DFT-PBEsol predicts that AlGaPSb (#156) (remark: without LO-TO splitting) has a highest Γ-point phonon frequency of 416 cm-1. DFT-PBE predicts that Al10TiTa (#149) has a calculated VBM–CBM gap of 0.00 eV. DFT-PBE gives In2PAs (R3m) a mean atomic volume of 28.0 A^3/atom. DFT-PBEsol predicts that Ag5CuSn2 (Pmm2) (+3% biaxial strain in the (001) plane) has a mean atomic volume of 18.0 A^3/atom. DFT-PBE gives NiCo4Si10 (#87) a density of states within about 0.4 eV of the Fermi energy of 0.293 states/eV per atom. CHGNet 0.3.0 (machine-learned potential) predicts that NbBiPb2O6 (#38) (under uniaxial strain of +2% in the [001] direction) has a mean atomic volume of 18.7 A^3/atom. DFT (r2SCAN) gives Al2GaIn3N6 (#8) a mh* (harmonic average over directions) of 0.460 m_e. revPBE+SOC gives strontium magnesium tungstate (#87) (ε_biax = -2% in the (001) plane) (remark: doubtful) a mh* (harmonic average over directions) of 2.511 m_e. DFT (LDA) predicts that ZrVSiGe (Pmm2) has a theoretical density of 6.468 g cm⁻³, an average nearest-neighbor distance of 2.538 Å, an a-axis lattice constant of 3.584 Å, a b of 7.245 Å, a lattice constant c of 4.803 Å and a mean distance between the vanadium site and the 10 closest atoms of 2.704 Å. PW91 gives PdSe2 (Pa-3) a density of states within about 0.4 eV of the Fermi energy of 0.571 states/eV per atom. DFT-PBEsol gives MgAg6Cl8 (Fm-3m) (+1.6% biaxial strain in the (110) plane) a theoretical density of 4.914 g cm⁻³, an average nearest-neighbor distance of 2.616 Å, a minimum first-shell coordination distance d_min of Cl of 2.518 Å, a longest Cl bond length in the first coordination shell of 2.818 Å and an ε⊥ (normal to the (110) plane) of -2.219 %. DFT (r2SCAN) gives K2BiAsSnS6 (#143) (ε_biax = +1% in the (0001) plane) a mean atomic volume of 27.5 A^3/atom. DFT-PBEsol predicts that B2 RuZr (#221) (remark: without LO-TO splitting) has a highest Γ-point phonon frequency of 192 cm-1. PET-MAD-S 1.6 (machine-learned potential) predicts that SnPt3 (#221) (lattice fixed to that of Ti3Sn) has a GH of 37.11 GPa, a Young's modulus (Voigt–Reuss–Hill average) of 101.9 GPa, an elastic constant C11 of 171.2 GPa, an elastic constant C12 of 115.6 GPa, an elastic constant C44 of 45.02 GPa and a Poisson's ratio (Voigt–Reuss–Hill average) of 0.373. r2SCAN+rVV10 predicts that tantalum monoxide (#221) has a density of states within about 0.2 eV of the Fermi energy of 0.261 states/eV per atom. DFT-PBE predicts that Co2SSe (#99) (remark: doubtful) has a net magnetic moment μ of 0.02 μB per atom.